* freestanding (100)-oriented Hf0.5Zr0.5O2 thin film 7 cation layers thick, cut from the ferroelectric orthorhombic Pca2_1 phase, polar axis c, Hf and Zr in alternate planes, bare: one-shot HSE06 on r²SCAN+rVV10 orbitals and geometries (remark: this method missed its lab check; the k-mesh can miss a band edge) ionisation energy (from the bulk band edge, polarization's positive face) 8.53 eV, ionisation energy (from the bulk band edge, polarization's negative face) 8.77 eV
* freestanding (101)-oriented ZrO2 thin film 6 cation layers thick, cut from the ferroelectric orthorhombic Pca2_1 phase, polar axis c, with 1 × (OH⁻ added on the positive face and H⁺ added on the negative face) per 37 Å² cell: HSE06 on r²SCAN+rVV10 geometries (remark: not checked against measurements; sensitive to the arrangement of H; the k-mesh can miss a band edge) ionisation energy (polarization's positive face) 6.86 eV, ionisation energy (polarization's negative face) 6.83 eV, electron affinity (polarization's positive face) 1.69 eV, electron affinity (polarization's negative face) 1.66 eV, computed band gap (counting any surface states) 5.17 eV
* freestanding polar orthorhombic (Pmn2_1) HfO2 (110) slab with 5 cation layers, indexed on a 3.4 × 5.1 × 3.8 Å cell, with 2 × (O replaced by NH) on each face per 47 Å² cell: r²SCAN+rVV10 (remark: the same calculation in HSE06 missed its lab check; sensitive to the arrangement of H; the k-mesh can miss a band edge) ionisation energy (from the bulk band edge, mean of both faces) 6.22 eV
* 12-cation-layer free-standing (110) slab of NaCl-type AlN (Fm-3m), bare: r²SCAN+rVV10 (remark: the same calculation in HSE06 missed its lab check; the k-mesh can miss a band edge) ionisation energy (from the bulk band edge, mean of both faces) 5.57 eV
* free-standing (110)-cut slab of CaF₂-type CeO2 (Fm-3m) containing 8 cation planes, with 2 H2O taken up on each face per 42 Å² cell: r²SCAN+rVV10 (remark: the same calculation in HSE06 missed its lab check; sensitive to the arrangement of H; the k-mesh can miss a band edge) ionisation energy (from the bulk band edge, mean of both faces) 5.77 eV